DFT results

Compound, System, Method, Remark, "Core-level Al 2p3/2 binding energy (from the Fermi level, calibrated to one measured line) [eV]"
"bare CoSi2(111), ending in a Si-Co-Si trilayer", "Al atom (in AlCl2; bonded to 2 Cl, and to Co of the surface) of reacted AlMeCl2 (split into AlCl2 (on Co) and CH3 (on Si)), coverage 0.91 per nm²", RPBE ΔSCF on r2SCAN+rVV10 geometries, "its lab check passed, but had no case like this; its calibration, in a metal, may not carry over; other products may be lower", 73.52